At the r2SCAN+rVV10 level, the (010) surface of orthorhombic AlLi3Sb2 in Cmce, no. 64 shows a specific surface energy of 0.51 J/m^2.